First-principles data

1. I6MgSbTl (space group P312): r2SCAN+rVV10 formation energy from the elements -0.70 eV/atom
2. Al3CuSi2Zr3 (space group P-62m): r2SCAN meta-GGA formation energy from the elements -0.67 eV/atom
3. Mg3Ni (space group P42/mnm): r2SCAN meta-GGA formation energy from the elements -0.06 eV/atom
4. BiSe2Ti (space group P2/c): r2SCAN meta-GGA formation energy from the elements -0.90 eV/atom
5. La2MgAu4Ga3 (space group P-4m2): r2SCAN meta-GGA formation energy from the elements -0.74 eV/atom
6. Pd3Cd (space group I4/mmm): r2SCAN meta-GGA formation energy from the elements -0.30 eV/atom
7. BaBrEuP (space group R3m): r2SCAN+rVV10 formation energy from the elements -1.82 eV/atom
8. CCaCo (space group P21/c): r2SCAN meta-GGA formation energy from the elements -0.12 eV/atom
9. Ac2BaO5Pt (space group P4/mbm): r2SCAN meta-GGA formation energy from the elements -2.84 eV/atom
10. IrRu2Y3 (space group P4/mmm): r2SCAN meta-GGA formation energy from the elements -0.49 eV/atom
11. As2AuCs4Cu (space group C2/m): r2SCAN+rVV10 formation energy from the elements -0.54 eV/atom
12. AlGeZr2 (space group P21/m): r2SCAN meta-GGA formation energy from the elements -0.76 eV/atom
13. BiRh2Sn (space group P21/c): r2SCAN meta-GGA formation energy from the elements -0.35 eV/atom
14. ordered Rb0.5K0.5C (space group Pnma): r2SCAN meta-GGA formation energy from the elements 0.15 eV/atom
15. NH4TcO4 (space group I41/a): r2SCAN+rVV10 formation energy from the elements -1.06 eV/atom
16. Li2CuI4 (space group P-42m): r2SCAN+rVV10 formation energy from the elements -0.77 eV/atom
17. Cu4LaSr (space group Pmmm): r2SCAN meta-GGA formation energy from the elements -0.10 eV/atom
18. Sr2Co(OH)6 (space group P21/c): r2SCAN+U formation energy from the elements -1.76 eV/atom
19. Rb2Mg2BiSb (space group P4mm): r2SCAN+rVV10 formation energy from the elements -0.68 eV/atom
20. BrCl6HV (space group P1): r2SCAN+rVV10 formation energy from the elements -0.94 eV/atom
21. MnNaS4Ti (space group P2/m): r2SCAN meta-GGA formation energy from the elements -1.28 eV/atom
22. LiO3Pu (space group Pnma): r2SCAN meta-GGA formation energy from the elements -2.77 eV/atom
23. Ge5La2Rh3 (space group Ibam): r2SCAN meta-GGA formation energy from the elements -0.89 eV/atom
24. BaCuS3Ti (space group Cmcm): r2SCAN meta-GGA formation energy from the elements -1.59 eV/atom